Simulation summary

formula, case, method, remark, result
"MFM capacitor at 0 V (ferroelectric: Pca21 Hf0.5Zr0.5O2 (001), both electrodes: Si-terminated MoSi2 (001))", "8 cation planes thick, ordered alloy, tetragonal MoSi2 strained to fit the film, abrupt single-domain model, polarization counted from cubic fluorite, polarized from bottom to top, with one O vacancy in the outermost layer at the top interface, one per 53 Å², neutral cell, planes counted from the interface that the polarization points away from", r2SCAN+rVV10, not checked against measurements, "layer-projected DOS at the Fermi energy, cation layer 1 0.088 per eV per cation; layer-projected DOS at the Fermi energy, cation layer 2 0.0037 per eV per cation; layer-projected DOS at the Fermi energy, cation layer 3 0.00027 per eV per cation; layer-projected DOS at the Fermi energy, cation layer 4 2.7e-05 per eV per cation; layer-projected DOS at the Fermi energy, cation layer 5 3.1e-05 per eV per cation; layer-projected DOS at the Fermi energy, cation layer 6 0.00040 per eV per cation"
a shorted capacitor of wurtzite Zn0.67Mg0.33O (0001) between Pt(111) electrodes, "8 cation planes thick, ordered alloy with zigzag chains of the rarer cation, fcc Pt strained to fit the film, abrupt single-domain model, planes counted from the interface that the polarization points away from", r2SCAN+rVV10, not checked against measurements, "layer-projected DOS at the Fermi energy, cation layer 1 0.035 per eV per cation; layer-projected DOS at the Fermi energy, cation layer 2 0.0020 per eV per cation; layer-projected DOS at the Fermi energy, cation layer 3 0.00019 per eV per cation; layer-projected DOS at the Fermi energy, cation layer 4 3.7e-05 per eV per cation; layer-projected DOS at the Fermi energy, cation layer 5 9.1e-05 per eV per cation; layer-projected DOS at the Fermi energy, cation layer 6 0.00073 per eV per cation"
short-circuited Ru(0001)/Pca2_1-ZrO2(111)/Ru(0001) heterostructure, "6 cation planes thick, hcp Ru strained to fit the film, abrupt single-domain model, polarization counted from cubic fluorite, planes counted from the interface that the polarization points away from", r2SCAN+rVV10, not checked against measurements, "layer-projected DOS at the Fermi energy, cation layer 1 0.088 per eV per cation; layer-projected DOS at the Fermi energy, cation layer 2 0.0047 per eV per cation; layer-projected DOS at the Fermi energy, cation layer 3 0.00025 per eV per cation; layer-projected DOS at the Fermi energy, cation layer 4 0.00032 per eV per cation; layer-projected DOS at the Fermi energy, cation layer 5 0.0055 per eV per cation; layer-projected DOS at the Fermi energy, cation layer 6 0.11 per eV per cation"
"metal–ferroelectric–metal stack (P4mm BaTiO3 (001) film, RhAl (001) electrodes with Rh termination, short-circuited)", "film: 17 cation layers, termination: BaO, electrodes: RhAl (CsCl prototype) strained to the film, model: abrupt single-domain, layer order: interface to interface in the direction of P", r2SCAN+rVV10, not checked against measurements; the electrode is strained by up to 5.7%, "layer-projected DOS at the Fermi energy, cation layer 1 0.034 per eV per cation; layer-projected DOS at the Fermi energy, cation layer 2 0.019 per eV per cation; layer-projected DOS at the Fermi energy, cation layer 3 0.00038 per eV per cation; layer-projected DOS at the Fermi energy, cation layer 4 0.0011 per eV per cation; layer-projected DOS at the Fermi energy, cation layer 5 9.4e-06 per eV per cation; layer-projected DOS at the Fermi energy, cation layer 6 8.2e-05 per eV per cation"
short-circuited W(110)/Pca2_1-Hf0.5Zr0.5O2(001)/W(110) heterostructure, "8 cation planes thick, ordered alloy, bcc W strained to fit the film, abrupt single-domain model, polarization counted from cubic fluorite, with 1/2 O removed and 1/2 F added for each outermost cation at its top interface, polarized away from the top interface, planes counted from the interface that the polarization points away from", r2SCAN+rVV10, not checked against measurements, "layer-projected DOS at the Fermi energy, cation layer 1 0.075 per eV per cation; layer-projected DOS at the Fermi energy, cation layer 2 0.0037 per eV per cation; layer-projected DOS at the Fermi energy, cation layer 3 0.00028 per eV per cation; layer-projected DOS at the Fermi energy, cation layer 4 2.2e-05 per eV per cation; layer-projected DOS at the Fermi energy, cation layer 5 5.4e-05 per eV per cation; layer-projected DOS at the Fermi energy, cation layer 6 0.00059 per eV per cation"
wurtzite AlN(0001) film sandwiched between two Mo(110) electrodes under short-circuit boundary conditions, "8 cation planes thick, bcc Mo strained to fit the film, abrupt single-domain model, planes counted from the interface that the polarization points away from", r2SCAN+rVV10, not checked against measurements, "layer-projected DOS at the Fermi energy, cation layer 1 0.0087 per eV per cation; layer-projected DOS at the Fermi energy, cation layer 2 0.00066 per eV per cation; layer-projected DOS at the Fermi energy, cation layer 3 6.7e-05 per eV per cation; layer-projected DOS at the Fermi energy, cation layer 4 1.1e-05 per eV per cation; layer-projected DOS at the Fermi energy, cation layer 5 5.4e-05 per eV per cation; layer-projected DOS at the Fermi energy, cation layer 6 0.00049 per eV per cation"
shorted capacitor of monoclinic (P21/c) Hf0.5Zr0.5O2 (001) between Ti-ended TiN(111) electrodes, "8 cation planes thick, ordered alloy, clamped to the polar phase's lattice, twofold axis a along the polar phase's long axis, rock-salt TiN strained to fit the film, abrupt single-domain model, planes counted from an interface, mean of both sides", r2SCAN+rVV10, not checked against measurements, "layer-projected DOS at the Fermi energy, cation layer 1 0.18 per eV per cation; layer-projected DOS at the Fermi energy, cation layer 2 0.015 per eV per cation; layer-projected DOS at the Fermi energy, cation layer 3 0.00125 per eV per cation; layer-projected DOS at the Fermi energy, cation layer 4 7.55e-05 per eV per cation"
tetragonal KNbO3(001) thin film (space group P4mm) with rhodium (001) top and bottom electrodes shorted together, "17 cation planes thick, ending in NbO2, fcc Rh strained to fit the film, abrupt single-domain model, planes counted from the interface that the polarization points away from", r2SCAN+rVV10, not checked against measurements, "layer-projected DOS at the Fermi energy, cation layer 1 0.17 per eV per cation; layer-projected DOS at the Fermi energy, cation layer 2 0.0048 per eV per cation; layer-projected DOS at the Fermi energy, cation layer 3 0.019 per eV per cation; layer-projected DOS at the Fermi energy, cation layer 4 0.00029 per eV per cation; layer-projected DOS at the Fermi energy, cation layer 5 0.0034 per eV per cation; layer-projected DOS at the Fermi energy, cation layer 6 8.1e-05 per eV per cation"
short-circuited Pt(111)/Pca2_1-Hf0.5Zr0.5O2(001)/Pt(111) heterostructure, "8 cation monolayers, chemically ordered, fcc Pt epitaxially strained to the ferroelectric, atomically sharp interfaces, monodomain, P referenced to the Fm-3m fluorite phase, layers counted along P", r2SCAN+rVV10, not checked against measurements; the electrode is strained by up to 5.7%; an electrode reconstructed, "layer-projected DOS at the Fermi energy, cation layer 1 0.031 per eV per cation; layer-projected DOS at the Fermi energy, cation layer 2 0.0021 per eV per cation; layer-projected DOS at the Fermi energy, cation layer 3 0.00016 per eV per cation; layer-projected DOS at the Fermi energy, cation layer 4 1.3e-05 per eV per cation; layer-projected DOS at the Fermi energy, cation layer 5 2.6e-05 per eV per cation; layer-projected DOS at the Fermi energy, cation layer 6 0.00036 per eV per cation"
wurtzite AlN(0001) film sandwiched between two Ni(111) electrodes under short-circuit boundary conditions, "monodomain ferroelectric 8 cation layers thick, fcc Ni strained to be commensurate with it, sharp interfaces, layers indexed from the interface where P points into the film", r2SCAN+rVV10, not checked against measurements, "layer-projected DOS at the Fermi energy, cation layer 1 0.0052 per eV per cation; layer-projected DOS at the Fermi energy, cation layer 2 0.00078 per eV per cation; layer-projected DOS at the Fermi energy, cation layer 3 7.6e-05 per eV per cation; layer-projected DOS at the Fermi energy, cation layer 4 1.2e-05 per eV per cation; layer-projected DOS at the Fermi energy, cation layer 5 5e-05 per eV per cation; layer-projected DOS at the Fermi energy, cation layer 6 0.00041 per eV per cation"
wurtzite Al0.67Sc0.33N(0001) film sandwiched between two Pt(111) electrodes under short-circuit boundary conditions, "8 cation planes thick, ordered alloy with zigzag chains of the rarer cation, fcc Pt strained to fit the film, single domain, with 1 N added for each outermost cation at its top interface, polarized toward the top interface, planes counted from the interface that the polarization points away from", r2SCAN+rVV10, not checked against measurements, "layer-projected DOS at the Fermi energy, cation layer 1 0.020 per eV per cation; layer-projected DOS at the Fermi energy, cation layer 2 0.0030 per eV per cation; layer-projected DOS at the Fermi energy, cation layer 3 0.00035 per eV per cation; layer-projected DOS at the Fermi energy, cation layer 4 6.8e-05 per eV per cation; layer-projected DOS at the Fermi energy, cation layer 5 3.4e-05 per eV per cation; layer-projected DOS at the Fermi energy, cation layer 6 0.00021 per eV per cation"
tetragonal BaTiO3(001) thin film (space group P4mm) with iridium (001) top and bottom electrodes shorted together, "17 cation planes thick, ending in TiO2, fcc Ir strained to fit the film, abrupt single-domain model, planes counted from the interface that the polarization points away from", r2SCAN+rVV10, not checked against measurements, "layer-projected DOS at the Fermi energy, cation layer 1 0.14 per eV per cation; layer-projected DOS at the Fermi energy, cation layer 2 0.0055 per eV per cation; layer-projected DOS at the Fermi energy, cation layer 3 0.010 per eV per cation; layer-projected DOS at the Fermi energy, cation layer 4 0.00016 per eV per cation; layer-projected DOS at the Fermi energy, cation layer 5 0.0016 per eV per cation; layer-projected DOS at the Fermi energy, cation layer 6 3.6e-05 per eV per cation"
zero-bias junction of FE ZrO2(001) (Pca2_1) with W-terminated WN(0001) on both sides, "8 cation monolayers, NiAs-structured WN epitaxially strained to the film, atomically sharp interfaces, single domain, P measured from cubic fluorite, layers counted from the interface P points away from", r2SCAN+rVV10, not checked against measurements; the electrode is strained by up to 6.8%, "layer-projected DOS at the Fermi energy, cation layer 1 0.034 per eV per cation; layer-projected DOS at the Fermi energy, cation layer 2 0.0022 per eV per cation; layer-projected DOS at the Fermi energy, cation layer 3 9.9e-05 per eV per cation; layer-projected DOS at the Fermi energy, cation layer 4 8e-06 per eV per cation; layer-projected DOS at the Fermi energy, cation layer 5 4.4e-05 per eV per cation; layer-projected DOS at the Fermi energy, cation layer 6 0.00034 per eV per cation"
wurtzite-phase Ga0.67Sc0.33N (0001) layer between two grounded N-terminated TiN (111) contacts, "t = 8 cation layers, ordered zigzag chains of minority cations, TiN (B1) strained to film, monodomain, abrupt interfaces, layers numbered along +P", r2SCAN+rVV10, not checked against measurements, "layer-projected DOS at the Fermi energy, cation layer 1 0.017 per eV per cation; layer-projected DOS at the Fermi energy, cation layer 2 0.0027 per eV per cation; layer-projected DOS at the Fermi energy, cation layer 3 0.00060 per eV per cation; layer-projected DOS at the Fermi energy, cation layer 4 0.00015 per eV per cation; layer-projected DOS at the Fermi energy, cation layer 5 9.7e-05 per eV per cation; layer-projected DOS at the Fermi energy, cation layer 6 0.00042 per eV per cation"
wurtzite Al0.67Sc0.33N(0001) film sandwiched between two Ta(110) electrodes under short-circuit boundary conditions, "8 cation planes thick, ordered alloy with zigzag chains of the rarer cation, bcc Ta strained to fit the film, single domain, planes counted from the interface that the polarization points away from", r2SCAN+rVV10, not checked against measurements; the electrode is strained by up to 5.2%; an interface reacted, "layer-projected DOS at the Fermi energy, cation layer 1 0.098 per eV per cation; layer-projected DOS at the Fermi energy, cation layer 2 0.0085 per eV per cation; layer-projected DOS at the Fermi energy, cation layer 3 0.0012 per eV per cation; layer-projected DOS at the Fermi energy, cation layer 4 0.00020 per eV per cation; layer-projected DOS at the Fermi energy, cation layer 5 0.00037 per eV per cation; layer-projected DOS at the Fermi energy, cation layer 6 0.0020 per eV per cation"
wurtzite-phase AlN (0001) layer between two grounded O-terminated IrO2 (101) contacts, "8 cation planes thick, rutile IrO2 strained to fit the film, single domain, polarized from bottom to top, with one N moved from the film's outermost layer into the electrode at the top interface, one per 50 Å², neutral cell, planes counted from the interface that the polarization points away from", r2SCAN+rVV10, not checked against measurements; an electrode reconstructed; the vacancy moved or changed its form; the defect is spread over several sites, "layer-projected DOS at the Fermi energy, cation layer 1 0.0078 per eV per cation; layer-projected DOS at the Fermi energy, cation layer 2 0.00048 per eV per cation; layer-projected DOS at the Fermi energy, cation layer 3 5.7e-05 per eV per cation; layer-projected DOS at the Fermi energy, cation layer 4 1e-05 per eV per cation; layer-projected DOS at the Fermi energy, cation layer 5 2.7e-05 per eV per cation; layer-projected DOS at the Fermi energy, cation layer 6 0.00024 per eV per cation"
wurtzite-phase Al0.67Sc0.33N (0001) layer between two grounded Ir-terminated IrAl (001) contacts, "8 cation planes thick, ordered alloy with zigzag chains of the rarer cation, CsCl-type IrAl strained to fit the film, abrupt single-domain model, planes counted from the interface that the polarization points away from", r2SCAN+rVV10, not checked against measurements; the electrode is strained by up to 5.7%, "layer-projected DOS at the Fermi energy, cation layer 1 0.023 per eV per cation; layer-projected DOS at the Fermi energy, cation layer 2 0.0023 per eV per cation; layer-projected DOS at the Fermi energy, cation layer 3 0.00026 per eV per cation; layer-projected DOS at the Fermi energy, cation layer 4 9.5e-05 per eV per cation; layer-projected DOS at the Fermi energy, cation layer 5 0.00034 per eV per cation; layer-projected DOS at the Fermi energy, cation layer 6 0.0024 per eV per cation"
wurtzite-phase Ga0.67Sc0.33N (0001) layer between two grounded N-terminated NbN (111) contacts, "t = 8 cation layers, ordered zigzag chains of minority cations, NbN (B1) strained to film, monodomain, abrupt interfaces, layers numbered along +P", r2SCAN+rVV10, not checked against measurements; the electrode is strained by up to 6.2%; an electrode reconstructed, "layer-projected DOS at the Fermi energy, cation layer 1 0.0020 per eV per cation; layer-projected DOS at the Fermi energy, cation layer 2 0.00018 per eV per cation; layer-projected DOS at the Fermi energy, cation layer 3 2.5e-05 per eV per cation; layer-projected DOS at the Fermi energy, cation layer 4 6.3e-06 per eV per cation; layer-projected DOS at the Fermi energy, cation layer 5 2.3e-05 per eV per cation; layer-projected DOS at the Fermi energy, cation layer 6 0.00013 per eV per cation"
tetragonal BaTiO3(001) film (space group P4mm) between two short-circuited SrO-terminated SrRuO3(001) electrodes, "25 cation planes thick, ending in TiO2, cubic perovskite SrRuO3 strained to fit the film, abrupt single-domain model, planes counted from the interface that the polarization points away from", r2SCAN+rVV10, not checked against measurements, "layer-projected DOS at the Fermi energy, cation layer 1 0.040 per eV per cation; layer-projected DOS at the Fermi energy, cation layer 2 0.0016 per eV per cation; layer-projected DOS at the Fermi energy, cation layer 3 0.0013 per eV per cation; layer-projected DOS at the Fermi energy, cation layer 4 3.3e-05 per eV per cation; layer-projected DOS at the Fermi energy, cation layer 5 5.3e-05 per eV per cation; layer-projected DOS at the Fermi energy, cation layer 6 1.1e-06 per eV per cation"
short-circuited Pd(111)/Pca2_1-Hf0.5Zr0.5O2(001)/Pd(111) heterostructure, "8 cation monolayers, chemically ordered, fcc Pd epitaxially strained to the ferroelectric, atomically sharp interfaces, monodomain, P referenced to the Fm-3m fluorite phase, layers counted along P", r2SCAN+rVV10, not checked against measurements; the electrode is strained by up to 5.4%, "layer-projected DOS at the Fermi energy, cation layer 1 0.055 per eV per cation; layer-projected DOS at the Fermi energy, cation layer 2 0.0028 per eV per cation; layer-projected DOS at the Fermi energy, cation layer 3 0.00022 per eV per cation; layer-projected DOS at the Fermi energy, cation layer 4 1.6e-05 per eV per cation; layer-projected DOS at the Fermi energy, cation layer 5 3.5e-05 per eV per cation; layer-projected DOS at the Fermi energy, cation layer 6 0.00044 per eV per cation"
short-circuited Ru(0001)/Pca2_1-Hf0.5Zr0.5O2(111)/Ru(0001) heterostructure, "6 cation planes thick, ordered alloy, hcp Ru strained to fit the film, abrupt single-domain model, polarization counted from cubic fluorite, polarized from bottom to top, with one O vacancy just above cation plane 1 from the bottom (by its place in the cubic fluorite), on a site that is fourfold in the bulk, one per 45 Å², neutral cell, planes counted from the interface that the polarization points away from", r2SCAN+rVV10, not checked against measurements, "layer-projected DOS at the Fermi energy, cation layer 1 0.11 per eV per cation; layer-projected DOS at the Fermi energy, cation layer 2 0.0060 per eV per cation; layer-projected DOS at the Fermi energy, cation layer 3 0.00035 per eV per cation; layer-projected DOS at the Fermi energy, cation layer 4 0.00038 per eV per cation; layer-projected DOS at the Fermi energy, cation layer 5 0.0069 per eV per cation; layer-projected DOS at the Fermi energy, cation layer 6 0.13 per eV per cation"
wurtzite AlN(0001) film sandwiched between two Pt(111) electrodes under short-circuit boundary conditions, "monodomain ferroelectric 10 cation layers thick, fcc Pt strained to be commensurate with it, sharp interfaces, layers indexed from the interface where P points into the film", r2SCAN+rVV10, not checked against measurements; an electrode reconstructed, "layer-projected DOS at the Fermi energy, cation layer 1 0.0067 per eV per cation; layer-projected DOS at the Fermi energy, cation layer 2 0.0012 per eV per cation; layer-projected DOS at the Fermi energy, cation layer 3 0.00013 per eV per cation; layer-projected DOS at the Fermi energy, cation layer 4 1.4e-05 per eV per cation; layer-projected DOS at the Fermi energy, cation layer 5 4.9e-06 per eV per cation; layer-projected DOS at the Fermi energy, cation layer 6 1.7e-05 per eV per cation"
"MFM capacitor at 0 V (ferroelectric: Pca21 Hf0.5Zr0.5O2 (001), both electrodes: Si-terminated CoSi2 (001))", "12 cation planes thick, ordered alloy, fluorite-type CoSi2 strained to fit the film, abrupt single-domain model, polarization counted from cubic fluorite, planes counted from the interface that the polarization points away from", r2SCAN+rVV10, not checked against measurements; the electrode is strained by up to 5.1%, "layer-projected DOS at the Fermi energy, cation layer 1 0.051 per eV per cation; layer-projected DOS at the Fermi energy, cation layer 2 0.0059 per eV per cation; layer-projected DOS at the Fermi energy, cation layer 3 0.00021 per eV per cation; layer-projected DOS at the Fermi energy, cation layer 4 1.3e-05 per eV per cation; layer-projected DOS at the Fermi energy, cation layer 5 9e-07 per eV per cation; layer-projected DOS at the Fermi energy, cation layer 6 7e-08 per eV per cation"
wurtzite GaN(0001) sandwiched between short-circuited N-terminated MoN(0001) electrodes, "t = 8 cation planes, MoN (NiAs type) strained to film, abrupt, single-domain, planes numbered along +P", r2SCAN+rVV10, not checked against measurements; an electrode reconstructed, "layer-projected DOS at the Fermi energy, cation layer 1 0.0062 per eV per cation; layer-projected DOS at the Fermi energy, cation layer 2 0.00073 per eV per cation; layer-projected DOS at the Fermi energy, cation layer 3 0.00014 per eV per cation; layer-projected DOS at the Fermi energy, cation layer 4 0.00016 per eV per cation; layer-projected DOS at the Fermi energy, cation layer 5 0.00055 per eV per cation; layer-projected DOS at the Fermi energy, cation layer 6 0.0021 per eV per cation"
a shorted capacitor of wurtzite AlN (0001) between RhAl(110) electrodes, "8 cation planes thick, CsCl-type RhAl strained to fit the film, abrupt single-domain model, planes counted from the interface that the polarization points away from", r2SCAN+rVV10, not checked against measurements; the electrode is strained by up to 6.4%, "layer-projected DOS at the Fermi energy, cation layer 1 0.0045 per eV per cation; layer-projected DOS at the Fermi energy, cation layer 2 0.00090 per eV per cation; layer-projected DOS at the Fermi energy, cation layer 3 8.3e-05 per eV per cation; layer-projected DOS at the Fermi energy, cation layer 4 1.3e-05 per eV per cation; layer-projected DOS at the Fermi energy, cation layer 5 4.2e-05 per eV per cation; layer-projected DOS at the Fermi energy, cation layer 6 0.00030 per eV per cation"
a shorted capacitor of wurtzite AlN (0001) between Ir(111) electrodes, "8 cation planes thick, fcc Ir strained to fit the film, abrupt single-domain model, planes counted from the interface that the polarization points away from", r2SCAN+rVV10, not checked against measurements, "layer-projected DOS at the Fermi energy, cation layer 1 0.011 per eV per cation; layer-projected DOS at the Fermi energy, cation layer 2 0.0011 per eV per cation; layer-projected DOS at the Fermi energy, cation layer 3 0.00013 per eV per cation; layer-projected DOS at the Fermi energy, cation layer 4 2.1e-05 per eV per cation; layer-projected DOS at the Fermi energy, cation layer 5 5.3e-05 per eV per cation; layer-projected DOS at the Fermi energy, cation layer 6 0.00052 per eV per cation"
a shorted capacitor of tetragonal (P4mm) BaTiO3 (001) between LaO-ended LaNiO3(001) electrodes, "17 cation planes thick, ending in TiO2, cubic perovskite LaNiO3 strained to fit the film, abrupt single-domain model, planes counted from the interface that the polarization points away from", r2SCAN+rVV10, not checked against measurements, "layer-projected DOS at the Fermi energy, cation layer 1 0.025 per eV per cation; layer-projected DOS at the Fermi energy, cation layer 2 7.5e-05 per eV per cation; layer-projected DOS at the Fermi energy, cation layer 3 0.0024 per eV per cation; layer-projected DOS at the Fermi energy, cation layer 4 1.3e-05 per eV per cation; layer-projected DOS at the Fermi energy, cation layer 5 0.0011 per eV per cation; layer-projected DOS at the Fermi energy, cation layer 6 3.5e-05 per eV per cation"
tetragonal BaTiO3(001) thin film (space group P4mm) with platinum (001) top and bottom electrodes shorted together, "17 cation planes thick, ending in TiO2, at -3% biaxial strain, fcc Pt strained to fit the film, abrupt single-domain model, planes counted from the interface that the polarization points away from", r2SCAN+rVV10, not checked against measurements, "layer-projected DOS at the Fermi energy, cation layer 1 0.083 per eV per cation; layer-projected DOS at the Fermi energy, cation layer 2 0.0070 per eV per cation; layer-projected DOS at the Fermi energy, cation layer 3 0.0029 per eV per cation; layer-projected DOS at the Fermi energy, cation layer 4 7.8e-05 per eV per cation; layer-projected DOS at the Fermi energy, cation layer 5 9.2e-05 per eV per cation; layer-projected DOS at the Fermi energy, cation layer 6 1.6e-06 per eV per cation"
wurtzite Al0.67Sc0.33N(0001) film sandwiched between two Al(111) electrodes under short-circuit boundary conditions, "8 cation planes thick, ordered alloy with zigzag chains of the rarer cation, fcc Al strained to fit the film, abrupt single-domain model, with 2/3 N added for each outermost cation at its top interface, polarized toward the top interface, planes counted from the interface that the polarization points away from", r2SCAN+rVV10, not checked against measurements; an electrode reconstructed, "layer-projected DOS at the Fermi energy, cation layer 1 0.024 per eV per cation; layer-projected DOS at the Fermi energy, cation layer 2 0.0026 per eV per cation; layer-projected DOS at the Fermi energy, cation layer 3 0.00049 per eV per cation; layer-projected DOS at the Fermi energy, cation layer 4 0.00011 per eV per cation; layer-projected DOS at the Fermi energy, cation layer 5 3.4e-05 per eV per cation; layer-projected DOS at the Fermi energy, cation layer 6 0.00038 per eV per cation"
wurtzite-phase Al0.67Sc0.33N (0001) layer between two grounded Al-terminated RuAl (001) contacts, "8 cation planes thick, ordered alloy with zigzag chains of the rarer cation, CsCl-type RuAl strained to fit the film, abrupt single-domain model, planes counted from the interface that the polarization points away from", r2SCAN+rVV10, not checked against measurements; the electrode is strained by up to 5.5%, "layer-projected DOS at the Fermi energy, cation layer 1 0.017 per eV per cation; layer-projected DOS at the Fermi energy, cation layer 2 0.0022 per eV per cation; layer-projected DOS at the Fermi energy, cation layer 3 0.00033 per eV per cation; layer-projected DOS at the Fermi energy, cation layer 4 0.00014 per eV per cation; layer-projected DOS at the Fermi energy, cation layer 5 0.00058 per eV per cation; layer-projected DOS at the Fermi energy, cation layer 6 0.0030 per eV per cation"
shorted MIM structure with TiN(001) plates and a (001)-oriented P4mm BaTiO3 insulator, "16 cation planes thick, ending in TiO2 below and BaO above, rock-salt TiN strained to fit the film, abrupt single-domain model, polarized toward the top interface, planes counted from the interface that the polarization points away from", r2SCAN+rVV10, not checked against measurements; the electrode is strained by up to 6.1%, "layer-projected DOS at the Fermi energy, cation layer 1 0.23 per eV per cation; layer-projected DOS at the Fermi energy, cation layer 2 0.0023 per eV per cation; layer-projected DOS at the Fermi energy, cation layer 3 0.035 per eV per cation; layer-projected DOS at the Fermi energy, cation layer 4 0.00056 per eV per cation; layer-projected DOS at the Fermi energy, cation layer 5 0.040 per eV per cation; layer-projected DOS at the Fermi energy, cation layer 6 0.00068 per eV per cation"
short-circuited Ir(111)/Pca2_1-Hf0.5Zr0.5O2(001)/Ir(111) heterostructure, "8 cation monolayers, chemically ordered, fcc Ir epitaxially strained to the ferroelectric, atomically sharp interfaces, monodomain, P referenced to the Fm-3m fluorite phase, layers counted along P", r2SCAN+rVV10, not checked against measurements; the electrode is strained by up to 6.7%, "layer-projected DOS at the Fermi energy, cation layer 1 0.042 per eV per cation; layer-projected DOS at the Fermi energy, cation layer 2 0.0023 per eV per cation; layer-projected DOS at the Fermi energy, cation layer 3 0.00020 per eV per cation; layer-projected DOS at the Fermi energy, cation layer 4 1.4e-05 per eV per cation; layer-projected DOS at the Fermi energy, cation layer 5 3.3e-05 per eV per cation; layer-projected DOS at the Fermi energy, cation layer 6 0.00038 per eV per cation"